## cubic Ca3NF3 in Pm-3m
PET-MAD-S 1.6 (machine-learned potential) results
ΔH_f: -3.1 eV/atom

## ZnGeO2 in P4mm, on the lattice of SnGeO2
rev-vdW-DF2 results
conduction-band effective mass: 0.63 m_e